{"formula": "the gas-phase reaction SiCl3(CH2CH2CH3) + Si(OH)(OSiH3)3 → SiCl2(OH)(CH2CH2CH3) + SiCl(OSiH3)3", "case": "second reactant: a molecular model of a lone silanol; surface modeled: silica", "xc": "transition-state theory with Eckart tunneling on PW6B95-D3(BJ)//ωB97X-D3(BJ)", "remark": "not checked against measurements; part of the path wasn't followed, so the barrier may be higher; a lower saddle may exist", "log10 of the high-pressure-limit rate constant (cm³ molecule⁻¹ s⁻¹) at 100 °C": -28.6, "log10 of the high-pressure-limit rate constant (cm³ molecule⁻¹ s⁻¹) at 200 °C": -26.4, "log10 of the high-pressure-limit rate constant (cm³ molecule⁻¹ s⁻¹) at 300 °C": -24.9, "log10 of the high-pressure-limit rate constant (cm³ molecule⁻¹ s⁻¹) at 400 °C": -23.8}
{"formula": "amorphous InGaZnO4 of low density (4.75 g/cm³)", "case": "Ga atom (neighbours O at 1.81, 1.81 and 1.85 Å; H at 1.65 Å; nearest metal In at 2.95 Å; 1.65 Å from the defect) at an O vacancy holding one H (charge -1; as H on metal; the missing O was bonded to 2 In and 1 Ga; nearest metals Ga at 1.9 Å, In at 2.0 Å, In at 3.1 Å, Zn at 3.1 Å and In at 3.8 Å)", "xc": "LAK ΔSCF on r2SCAN geometries", "remark": "not checked against measurements; a learned potential made the glass; it may ionize in a larger cell; metals trap two of the electrons, and in HSE06 such forms are almost never as stable as charge +1; without the cell's charged background, about 0.2 eV higher per unit of positive charge", "gallium 2p core-level binding energy minus its mean value in the film without defects [eV]": 0.19}
{"formula": "OH/H-terminated Ge(100)-(2×1) (one of each per dimer, all OH on the same side of the dimer row)", "case": "band of the skeletal bend at N bonded to two C and Hf (mixed with the skeletal bend at Hf bonded to three N and O; rock of CH3 bonded to C; 2 modes per cell) at the reacting site after the step O-H* + Hf(NEtMe)4 → O-Hf(NEtMe)3* + HNEtMe, 1.3 nm² supercell", "xc": "r2SCAN+rVV10", "remark": "the product may have lower forms", "intensity-weighted mean harmonic frequency [cm-1]": 447, "harmonic frequency ω of the deuterated analog (D for H) [cm-1]": 397}
{"formula": "H-covered Si(001)-2×1", "case": "reaction H* + H* → H2(g) (recombinative desorption) at neighbouring atoms of two dimers in one row (Ge-H and Ge-H), 2.36 nm² cell", "xc": "transition-state theory on RPBE//r2SCAN+rVV10", "remark": "r2SCAN+rVV10 missed its lab check on barriers", "log10 k (k in s⁻¹) at 400 °C": 3.8, "log10 k (k in s⁻¹) at 600 °C": 6.2, "log10 k (k in s⁻¹) at 800 °C": 7.7, "log10 k (k in s⁻¹) at 1000 °C": 8.8}
{"formula": "L12 Al3Zr", "sg": "Pm-3m", "case": "cell and coordinates from the r²SCAN meta-GGA", "xc": "PBEsol + Boltzmann transport with a constant relaxation time", "remark": "the same calculation in r2SCAN missed its lab check on Hall coefficients for a constant mean free path", "weak-field ordinary Hall coefficient at 295 K [×10⁻¹⁰ m³/C]": -2.11}
{"formula": "adsorbate-free Ru(0001) surface", "case": "ordered monolayer of the thiol C11H24S (R-SH → RS* + ½ H2, R = undecyl), areal density 4.54 nm⁻², 2-molecule supercell", "xc": "optB88-vdW on rev-vdW-DF2 geometries", "remark": "not checked against measurements", "reaction energy per molecule relative to the uncoated surface and gas-phase molecules (negative = favorable) [eV]": -3.25}
{"formula": "TiO2(110) (rutile, initially clean) + 5.2 HBr(ads) per nm²", "case": "surface unit cell of 1.15 nm²", "xc": "r2SCAN+rVV10", "remark": "sensitive to the slab's thickness", "mean net atomic charge (Bader) of added Br with 1 Ti neighbors [e]": -0.38, "d(Br-Ti), mean for added Br bonded to 1 Ti [Å]": 2.668}
{"formula": "ZrO2", "sg": "Pca21", "case": "interstitial B", "xc": "r2SCAN meta-GGA", "B–O nearest-neighbour bond length for charge +3 [Å]": 1.37, "B–O nearest-neighbour bond length for charge -1 [Å]": 1.47}
{"formula": "zinc blende InP", "case": "hydrogen in an interstitial position next to an indium-site vacancy, charge -2, atom: In with 4 P at 2.52 to 2.60 Å, 4.1 Å from the defect", "xc": "PBEsol ΔSCF on r2SCAN geometries", "remark": "such values missed their lab check, which had only other elements; one k-point can split like atoms by about 0.3 eV", "In 3d BE shift vs. pristine crystal [eV]": -0.60}
{"formula": "dissociative electron attachment to gas-phase CoCl(OH) yielding Cl⁻ and Co(OH)", "xc": "r2SCAN-D4//ωB97X-D3(BJ)", "remark": "not checked against measurements", "0 K thermochemical limit for the reaction [eV]": 0.97}
{"formula": "single Mn atom on free-standing ML 1H-WS2 with one empty S column", "xc": "r2SCAN+rVV10", "remark": "not checked against measurements; assumes that the spin changes freely", "activation energy for penetration of the sheet from the site where it lands [eV]": 4.16}
{"formula": "quartz (SiO2)", "sg": "P3221", "case": "hydrogen in an interstitial position next to fluorine on the oxygen site, charge -1, spin 1/2, about C1 symmetry, nucleus: Si with 1 H at 1.63 Å, 3 O at 1.67 to 1.71 Å, 1 F at 1.68 Å and 1 Si at 2.58 Å, 2.58 Å from the atom with the most spin", "xc": "r2SCAN on HSE06 geometries", "remark": "this charge is never the stable one", "net unpaired spin inside the atomic Voronoi polyhedron [electrons]": 0.108}
{"formula": "an isolated pair of neutral Be and K atoms", "case": "lowest electronic state found, relative to the separate atoms", "xc": "scalar-relativistic MP2", "remark": "not checked against measurements", "V(r = 1.3 Å) [eV]": 11.05, "V(r = 1.4 Å) [eV]": 8.398, "V(r = 1.5 Å) [eV]": 6.656, "V(r = 1.6 Å) [eV]": 5.404, "V(r = 1.8 Å) [eV]": 3.584, "V(r = 2 Å) [eV]": 2.355}
{"formula": "BPSG (Si28B6P4O75 model, Si:B:P = 14:3:2)", "case": "reaction P=O + NH3 → P(NH2)-OH of one molecule with one P=O bond, at one 1.45 Å bond picked for a low transition state, with the attacked P bonded to O at 1.45, O at 1.56, O at 1.57 and O at 1.58 Å, and the double bond's O to P at 1.45 Å, the 2nd of 2 such", "xc": "transition-state theory on r2SCAN+rVV10", "remark": "not checked against measurements; the glass is a bond-switching model; no tunnelling or back reaction", "base-10 logarithm of the ZPE-inclusive rate prefactor in s⁻¹ at 900 °C": 11.6}
{"formula": "bixbyite In2O3", "sg": "Ia-3", "case": "hydrogen in an interstitial position next to zinc on the indium site, charge +1, spin 1/2, on the In site with 6 O at a mean 2.19 Å, about C1 symmetry, nucleus: Zn with 4 O at 1.97 to 2.12 Å, part of the defect, 2.61 Å from the atom with the most spin", "xc": "DD-PBE0 on HSE06 geometries", "⁶⁷Zn electric quadrupole coupling e²qQ/h [MHz]": -10.5, "net unpaired spin inside the atomic Voronoi polyhedron [electrons]": 0.003}
{"formula": "a regular As-As bond with added H near the interface of Al2O3 on As-terminated In0.5Ga0.5As(001)", "case": "1.2 Å into the In0.5Ga0.5As from interface 1, the upper As-terminated (001) face of In0.5Ga0.5As against Al2O3", "xc": "HSE06 hybrid DFT", "remark": "one site in one model; one charge is only metastable; includes a wider rearrangement of the stack; this method missed its lab check", "(+2/+1) charge transition level above the VBM of In0.5Ga0.5As [eV]": -0.93}
{"formula": "reaction of adsorbed MoBr with adsorbed H to give adsorbed Mo and adsorbed HBr on the (111) surface of molybdenum", "xc": "RPBE//rev-vdW-DF2", "remark": "this method puts whole depositions too far uphill", "reaction energy for separately adsorbed reactants and products [eV]": 2.49}
{"formula": "free-standing (01-11) film of 3 cation layers cut from hexagonal (P-3m1) La2O3", "case": "Miller indices referred to a 3.9 × 3.9 × 6.1 Å cell, clean surface", "xc": "HSE06 on r2SCAN+rVV10 geometries", "remark": "not checked against measurements; the k-mesh can miss a band edge", "two-surface average ionization energy (IE) [eV]": 5.60, "electron affinity referenced to the mean vacuum level of the two surfaces [eV]": 1.08, "calculated bandgap energy (counting any surface states) [eV]": 4.52}
{"formula": "CHCCH adsorbed on Co/Si-terminated CoSi2(110)", "xc": "rev-vdW-DF2", "d_min(C–Si), adsorbate C to surface Si [Å]": 1.87, "d_min(C–Co), adsorbate C to surface Co [Å]": 2.04, "longest C-H bond length in the adsorbate [Å]": 1.10, "longest intra-adsorbate C-C bond length [Å]": 1.37}
{"formula": "a-InGaZnO (In:Ga:Zn = 1:3:6)", "case": "Zn atom (bonded to 4 O at 1.91 to 2.01 Å), undefected host, quenched structure no. 4", "xc": "LAK on r2SCAN geometries", "remark": "such values missed their lab check; a learned potential made the glass", "⁶⁷Zn NMR quadrupolar coupling parameter C_Q [MHz]": -18.9}
{"formula": "brookite TiO2 with 4 In for Ti and 2 O vacancies in 8 formula units", "case": "most stable of the configurations tested, unstressed, P1 space group", "xc": "HSE06 on r2SCAN+rVV10 geometries", "remark": "not checked against measurements; the brookite cell is probably only metastable; the brookite cell is partly reconstructed; the brookite cell's phonons weren't tested", "calculated bandgap energy [eV]": 4.56}
{"formula": "a 4-atom Al cluster on bare TiN(111), ending in Ti", "case": "lowest form found, unreacted with the surface", "xc": "RPBE", "remark": "the same calculation in r2SCAN+rVV10 missed its lab check; a larger cell may hold a lower, longer shape; the slab's magnetism may be an artefact", "E_form per atom (vs. bulk metal) [eV]": -0.47, "Eb/n relative to isolated gas-phase atoms (positive = bound) [eV]": 3.63, "reaction energy for dissociation into adsorbed fragments of 2 and 2 atoms [eV]": 0.92}
{"formula": "the coincidence interface of tetragonal MoSi2(110) with bcc Ta(110)", "case": "matched at 3:7 surface cells, rotated by 24.7°, Ta strained by 1.4% and -3.1%", "xc": "r2SCAN meta-GGA", "remark": "not checked against measurements; an idealized interface", "cleavage energy within the MoSi2, with the interfacial MoSi2 layer remaining attached [J m-2]": 3.89}
{"formula": "gaseous V(OiPr)3⁻", "case": "anion of: triisopropoxovanadium", "xc": "ωB97M-V//ωB97X-D3(BJ)", "ground state multiplicity M": 4}